At the transition-state theory on rev-vdW-DF2//r²SCAN+rVV10 level, the reaction HfCl4 → HfCl3* + Cl* at a full inhibitor layer of butanoic acid (bound by nPrCOOH → C4H7O* + O* + ½ H2; 4.0 per nm²) on clean W(110) (1.48 nm² slab cell, gas phase at 10 Pa) (remark: not checked against measurements; a lower path may exist; from a constrained structure, not a true saddle; the inhibitors move aside, over an unknown barrier; the product can fall back, so it assumes a further step that takes 1 s; the top may be a constrained point on the way into the layer; with estimated vibrations) shows a log10 of the net rate per site in s⁻¹ at 150 °C, ignoring competing reactions of -7.0, a log10 of the net rate per site in s⁻¹ at 250 °C, ignoring competing reactions of -8.3 and a log10 of the net rate per site in s⁻¹ at 350 °C, ignoring competing reactions of -9.2.

At the transition-state theory on r²SCAN+rVV10 level, the reaction [C4H7O2]* + HfCp(NMe2)3 → NMe2* + [C4H7O2]Hf(C5H5)(NMe2)2 (HfCp(NMe2)3 = (cyclopentadienyl)tris(dimethylamido)hafnium) at a full inhibitor layer of butanoic acid (bound by nPrCOOH + NH2* → C4H7O2* + NH3; 4.3 per nm²) on a-Si₃N₄ with 4.3 NH₂/nm² and 4.3 NH/nm² (1.16 nm² slab cell, gas phase at 10 Pa) (remark: not checked against measurements; from a constrained structure, not a true saddle; its edge-sharing tetrahedra may be unusually reactive; one patch of a glass that a learned potential made; the final products' energy is unknown; the slab has a lower form; with estimated vibrations) shows a log10 of the net rate per site in s⁻¹ at 150 °C, ignoring competing reactions of -74.2, a log10 of the net rate per site in s⁻¹ at 250 °C, ignoring competing reactions of -60.9 and a log10 of the net rate per site in s⁻¹ at 350 °C, ignoring competing reactions of -51.8.

At the transition-state theory on rev-vdW-DF2//r²SCAN+rVV10 level, the reaction O-H* + PH2(tBu) → O-PH(tBu)* + H2 (PH2(tBu) = (tert-butyl)phosphine) on amorphous HfO₂ with 6.7×10¹⁴ OH/cm² (1.19 nm² slab cell, gas phase at 10 Pa) (remark: this method missed its lab check on sticking probabilities; one patch of a glass that a learned potential made; other bonds change too; with estimated vibrations) shows a log10 of the net rate per site in s⁻¹ at 150 °C, ignoring competing reactions of -16.5, a log10 of the net rate per site in s⁻¹ at 250 °C, ignoring competing reactions of -13.6, a log10 of the net rate per site in s⁻¹ at 350 °C, ignoring competing reactions of -11.6 and a log10 of the net rate per site in s⁻¹ at 450 °C, ignoring competing reactions of -10.1.

According to transition-state theory on rev-vdW-DF2//r²SCAN+rVV10, the reaction RuCpEt(CO)2 → Ru(C5H5)Et(CO)* + CO (RuCpEt(CO)2 = dicarbonyl(cyclopentadienyl)(ethyl)ruthenium) at a full inhibitor layer of bis(dimethylamino)dimethylsilane (bound by SiMe2(NMe2)2 + H* → SiC4H12N* + C2H7N; 0.7 per nm²) on methylated a-SiO₂ (SiOCH model) with 2.8 Si-CH₃ and 1.4 OH per nm² (1.45 nm² slab cell, gas phase at 10 Pa) (remark: not checked against measurements; from a constrained structure, not a true saddle; one patch of a glass that a learned potential made; the slab may have a lower form; with estimated vibrations) has a log10 of the net rate per site in s⁻¹ at 150 °C, ignoring competing reactions of -31.1, a log10 of the net rate per site in s⁻¹ at 250 °C, ignoring competing reactions of -25.5 and a log10 of the net rate per site in s⁻¹ at 350 °C, ignoring competing reactions of -21.6.

At the transition-state theory on optB88-vdW//r²SCAN+rVV10 level, the reaction Ru(PhEt)(Et-chd) → Ru(PhEt)* + Et-chd* (Ru(PhEt)(Et-chd) = (1-ethyl-1,4-cyclohexadiene)(ethylbenzene)ruthenium) at a full inhibitor layer of pyridine (bound by pyridine → C5H4N* + ½ H2; 4.5 per nm²) on clean TiN(100) surface (1.78 nm² slab cell, gas phase at 10 Pa) (remark: not checked against measurements; a structure isn't fully relaxed; a surface atom is drawn up, over an unknown barrier; from a constrained structure, not a true saddle; its electronic state is in doubt; the final products' energy is unknown; with estimated vibrations) shows a log10 of the net rate per site in s⁻¹ at 150 °C, ignoring competing reactions of -75.3, a log10 of the net rate per site in s⁻¹ at 250 °C, ignoring competing reactions of -61.2 and a log10 of the net rate per site in s⁻¹ at 350 °C, ignoring competing reactions of -51.5.

According to transition-state theory on optB88-vdW//r²SCAN+rVV10, the reaction [C4H9O3P]H* + MoCl5 → [C4H9O3P]MoCl4* + HCl at a full inhibitor layer of butylphosphonic acid (bound by BuPO3H2 → PC4H10O3* + ½ H2; 5.9 per nm²) on bare Mo(110) (1.54 nm² cell, gas at 10 Pa) (remark: not checked against measurements; each molecule is taken to wait as the bound ion; from a constrained structure, not a true saddle; the adsorbed precursor is ionized, so this holds only at about one per cell; the final products' energy is unknown; with estimated vibrations) has a log10 of the net rate per site in s⁻¹ at 250 °C, ignoring competing reactions of -35.5, a log10 of the net rate per site in s⁻¹ at 400 °C, ignoring competing reactions of -27.2 and a log10 of the net rate per site in s⁻¹ at 550 °C, ignoring competing reactions of -22.4.

At the transition-state theory on HSE06-D3(BJ)//r²SCAN+rVV10 level, the reaction Ru(PhEt)(Et-chd·H)* + H2 → RuH(PhEt)* + Et-chd·H2 on amorphous Al2O3 with 7.2 OH per nm², carrying the product of O-H* + Ru(PhEt)(Et-chd) → O-Ru(PhEt)(Et-chd·H)* (1.11 nm² cell, gas at 10 Pa) (remark: not checked against measurements; a higher saddle may lie on the way; a lower path may exist; its electronic state is in doubt; one patch of a glass that a learned potential made; the slab has a lower form; with estimated vibrations) shows a log10 of the net rate per site in s⁻¹ at 150 °C, ignoring competing reactions of -13.5, a log10 of the net rate per site in s⁻¹ at 250 °C, ignoring competing reactions of -10.2, a log10 of the net rate per site in s⁻¹ at 350 °C, ignoring competing reactions of -7.9 and a log10 of the net rate per site in s⁻¹ at 450 °C, ignoring competing reactions of -6.3.

According to transition-state theory on ωB97M-V//r²SCAN+rVV10, the reaction O-[C4H12NSi]* + Zr(NMe2)4 → O-Zr(NMe2)3* + [C4H12NSi]NMe2* (Zr(NMe2)4 = tetrakis(dimethylamido)zirconium) at a full inhibitor layer of bis(dimethylamino)dimethylsilane (bound by SiMe2(NMe2)2 + H* → SiC4H12N* + C2H7N; 2.3 per nm²), less one molecule per cell, on hydroxylated monoclinic ZrO₂ (1̄11) surface with a bridging OH density of 4.5 nm⁻² (1.33 nm² slab cell, gas phase at 10 Pa) (remark: not checked against measurements; an unconfirmed saddle; other bonds change too; the product can fall back, so it assumes a further step that takes 1 s; with estimated vibrations) has a log10 of the net rate per site in s⁻¹ at 150 °C, ignoring competing reactions of -35.8, a log10 of the net rate per site in s⁻¹ at 250 °C, ignoring competing reactions of -26.6 and a log10 of the net rate per site in s⁻¹ at 350 °C, ignoring competing reactions of -23.7.

At the transition-state theory on r²SCAN+rVV10 level, the reaction Hf(NMe2)4 → C8H23HfN4* + H* (by C-H scission; Hf(NMe2)4 = tetrakis(dimethylamido)hafnium) at a full inhibitor layer of bis(dimethylamino)dimethylsilane (bound by SiMe2(NMe2)2 → SiC4H12N* + C2H6N*; 1.3 per nm²) on bare C54-phase TiSi₂(001) (1.57 nm² slab cell, gas phase at 10 Pa) (remark: not checked against measurements; a product has no bond to the surface, and might desorb; assumes that the H is carried off; the slab has a lower form; with estimated vibrations) shows a log10 of the net rate per site in s⁻¹ at 150 °C, ignoring competing reactions of -18.6, a log10 of the net rate per site in s⁻¹ at 250 °C, ignoring competing reactions of -16.4 and a log10 of the net rate per site in s⁻¹ at 350 °C, ignoring competing reactions of -14.9.

According to transition-state theory on optB88-vdW//r²SCAN+rVV10, the reaction Hacac → C5H7O2* + H* (by C-H scission; Hacac = acetylacetone (enol)) on clean Cu(111) (0.88 nm² slab cell, gas phase at 10 Pa) (remark: r2SCAN+rVV10 missed its lab check on sticking probabilities; assumes that the H is carried off) has a log10 of the net rate per site in s⁻¹ at 150 °C, ignoring competing reactions of -6.2, a log10 of the net rate per site in s⁻¹ at 250 °C, ignoring competing reactions of -5.2, a log10 of the net rate per site in s⁻¹ at 350 °C, ignoring competing reactions of -4.6 and a log10 of the net rate per site in s⁻¹ at 450 °C, ignoring competing reactions of -4.0.

According to transition-state theory on optB88-vdW//r²SCAN+rVV10, the reaction Hf(NEtMe)4 → C12H31HfN4* + H* (by C-H scission; Hf(NEtMe)4 = tetrakis(ethylmethylamido)hafnium) at a full inhibitor layer of 3-hexyne (bound by hexyne → C6H9* + ½ H2; 3.2 per nm²) on clean Ru(0001) (1.57 nm² slab cell, gas phase at 10 Pa) (remark: not checked against measurements; assumes that the H is carried off; with estimated vibrations) has a log10 of the net rate per site in s⁻¹ at 150 °C, ignoring competing reactions of -18.7, a log10 of the net rate per site in s⁻¹ at 250 °C, ignoring competing reactions of -16.5 and a log10 of the net rate per site in s⁻¹ at 350 °C, ignoring competing reactions of -14.9.

At the transition-state theory on r²SCAN+rVV10 level, the reaction MoCl5 → MoCl4* + Cl* at a full inhibitor layer of aniline (bound by aniline + OH* → C6H6N* + H2O; 2.7 per nm²) on amorphous MoO3 with 4.1 OH per nm² (a model of molybdenum's native oxide) (1.46 nm² cell, gas at 10 Pa) (remark: not checked against measurements; a structure isn't fully relaxed; from a constrained structure, not a true saddle; one patch of a glass that a learned potential made; the product can fall back, so it assumes a further step that takes 1 s; with estimated vibrations) shows a log10 of the net rate per site in s⁻¹ at 250 °C, ignoring competing reactions of -4.9, a log10 of the net rate per site in s⁻¹ at 400 °C, ignoring competing reactions of -6.8 and a log10 of the net rate per site in s⁻¹ at 550 °C, ignoring competing reactions of -8.0.

According to transition-state theory on HSE06-D3(BJ)//r²SCAN+rVV10, the reaction C4H9S* + H2O → BuSH + OH* at a full inhibitor layer of butanethiol (bound by BuSH + OH* → C4H9S* + H2O; 5.6 per nm²) on Cu₂O(100) with 5.6 bridging OH/nm² (model of native copper oxide) (1.43 nm² slab cell, gas phase at 10 Pa) (remark: r2SCAN+rVV10 missed its lab check on layers' densities and losses) has a log10 of the net rate per site in s⁻¹ at 150 °C, ignoring competing reactions of -23.8, a log10 of the net rate per site in s⁻¹ at 250 °C, ignoring competing reactions of -19.1, a log10 of the net rate per site in s⁻¹ at 350 °C, ignoring competing reactions of -15.8 and a log10 of the net rate per site in s⁻¹ at 450 °C, ignoring competing reactions of -13.4.

At the transition-state theory on HSE06-D3(BJ)//r²SCAN+rVV10 level, the reaction Si-H* + MoCl5 → Si-MoCl4* + HCl on Si(100)-(2×1), with one H on each dimer atom (1.18 nm² cell, gas at 10 Pa) (remark: r2SCAN+rVV10 missed its lab check on sticking probabilities; with estimated vibrations) shows a log10 of the net rate per site in s⁻¹ at 150 °C, ignoring competing reactions of 3.3, a log10 of the net rate per site in s⁻¹ at 250 °C, ignoring competing reactions of 2.6, a log10 of the net rate per site in s⁻¹ at 350 °C, ignoring competing reactions of 2.2 and a log10 of the net rate per site in s⁻¹ at 450 °C, ignoring competing reactions of 1.9.

According to transition-state theory on ωB97M-V//r²SCAN+rVV10, the reaction Hf(OtBu)4 → Hf(OtBu)3* + OtBu* (Hf(OtBu)4 = tetrakis(tert-butoxo)hafnium) on amorphous Ta₂O₅ with 4.7×10¹⁴ OH/cm² (1.27 nm² slab cell, gas phase at 10 Pa) (remark: r2SCAN+rVV10 missed its lab check on sticking probabilities; crowded by its periodic images; one patch of a glass that a learned potential made; the product can fall back, so it assumes a further step that takes 1 s; the slab has a lower form; with estimated vibrations) has a log10 of the net rate per site in s⁻¹ at 150 °C, ignoring competing reactions of -4.8, a log10 of the net rate per site in s⁻¹ at 250 °C, ignoring competing reactions of -4.3, a log10 of the net rate per site in s⁻¹ at 350 °C, ignoring competing reactions of -4.0 and a log10 of the net rate per site in s⁻¹ at 450 °C, ignoring competing reactions of -4.7.

At the transition-state theory on r²SCAN+rVV10 level, the reaction Cl* + SiH3Me → H* + SiH2MeCl (SiH3Me = methylsilane) on Si₀.₅Ge₀.₅(100)-2×1 surface with one chlorine atom bonded to each end of every dimer (1.22 nm² slab cell, gas phase at 10 Pa) (remark: this method missed its lab check on sticking probabilities; one random arrangement of the alloy) shows a log10 of the net rate per site in s⁻¹ at 150 °C, ignoring competing reactions of -12.1, a log10 of the net rate per site in s⁻¹ at 250 °C, ignoring competing reactions of -9.7, a log10 of the net rate per site in s⁻¹ at 350 °C, ignoring competing reactions of -8.0 and a log10 of the net rate per site in s⁻¹ at 450 °C, ignoring competing reactions of -6.7.

According to transition-state theory on rev-vdW-DF2//r²SCAN+rVV10, the reaction aniline → NHPh* + H* (by N-H scission, opening one of the surface's Si-N bonds) on amorphous Si2N2O with 1.7 NH2, 3.4 OH and 3.4 NH per nm² (1.18 nm² cell, gas at 10 Pa) (remark: this method missed its lab check on sticking probabilities; its edge-sharing tetrahedra may be unusually reactive; one patch of a glass that a learned potential made; the product can fall back, so it assumes a further step that takes 1 s; the slab has a lower form; with estimated vibrations) has a log10 of the net rate per site in s⁻¹ at 150 °C, ignoring competing reactions of -10.8, a log10 of the net rate per site in s⁻¹ at 250 °C, ignoring competing reactions of -9.0, a log10 of the net rate per site in s⁻¹ at 350 °C, ignoring competing reactions of -8.8 and a log10 of the net rate per site in s⁻¹ at 450 °C, ignoring competing reactions of -9.5.